Computed values

Compound, Symmetry, System, Theory, Calculated smallest direct gap [eV], expt.
zinc-blende CuCl, F-43m, "+1.5% biaxial strain in the (110) plane, other dimensions held", DFT-HSE06, 2.297, unstrained CuCl (F-43m): band gap 3.4 eV (0 K)